Simulation summary

At the r2SCAN meta-GGA level, MnCu5Se4 (Imma, #74) shows a density of 6.18 g/cm³, a signed distance to the hull of all other phases (positive above) of 28 meV per atom, a cohesive energy per atom of 3.58 eV per atom and an electronic DOS g(EF) of 0.49 per eV per atom. At the r2SCAN meta-GGA level, Ti3BO (Cmcm, #63) shows a density of 4.90 g/cm³, a signed distance to the hull of all other phases (positive above) of 72 meV per atom, a cohesive energy per atom of 6.11 eV per atom and an electronic DOS g(EF) of 0.43 per eV per atom. In the lab, Ti2Gd2O7 (Fd-3m) shows a density of 6660 kg/m³. According to r2SCAN meta-GGA, Ti2Gd2O7 pyrochlore has a density of 6.58 g/cm³, a signed distance to the hull of all other phases (positive above) of -7 meV per atom and a cohesive energy per atom of 6.98 eV per atom. According to r2SCAN+rVV10, CsLa2AgSe4 (Cmcm) has a density of 5.57 g/cm³, a signed distance to the hull of all other phases (positive above) of -4 meV per atom and a cohesive energy per atom of 4.73 eV per atom. At the revTPSS level, Au2Ta (I4/mmm, #139) shows a density of 18.74 g/cm³ and an electronic DOS g(EF) of 0.58 per eV per atom. At the r2SCAN meta-GGA level, Be2Mg4Sr3N6 (C2/m, #12) shows a density of 3.93 g/cm³, a signed distance to the hull of all other phases (positive above) of 163 meV per atom and a cohesive energy per atom of 4.06 eV per atom. According to r2SCAN meta-GGA, LiAlC (Fddd) (no spin) has a density of 2.46 g/cm³ and a cohesive energy per atom of 4.45 eV per atom. At the r2SCAN meta-GGA level, Si2BC2P (Cmc21, #36) shows a density of 3.13 g/cm³, a signed distance to the hull of all other phases (positive above) of 186 meV per atom and a cohesive energy per atom of 5.87 eV per atom.